{"formula": "calcium silver gallium fluoride (CaAgGaF6)", "sg": "No. 163", "xc": "r2SCAN", "mean atomic volume [Å³ per atom]": 14.4}